Simulation summary

Formula & Space group & Case & Functional & Result \\
\hline
LaNiSi₂ (1 3 1) surface & Cmcm, No. 63 & non-spin-polarized & DFT-PBEsol & surface energy per unit area 1.40 J m-2 \\
Sr₃Zn₃In₂ & Cmcm, No. 63 & - & DFT-r2SCAN & phonon-limited resistivity at 300 K along the most conductive direction (r2SCAN, with any spin-orbit correction) 39.58 micro-ohm cm \\